r²SCAN ΔSCF on r²SCAN+rVV10 geometries run on CH3-functionalized a-SiO2 with 4.1 Si-CH3 sites per nm², O atom (in O4Ru; bonded to Ru; one of 2 alike) of reacted RuO4 (turned into CH3O4Ru (with CH3 from the slab, on Si)), coverage = 0.69/nm2 (remark: not checked against measurements; one small patch, and a learned potential made the glass; other products may be lower) finished: initial-state O 1s chemical shift referenced to Ru-bonded O in the free RuO4 molecule = -1.14 eV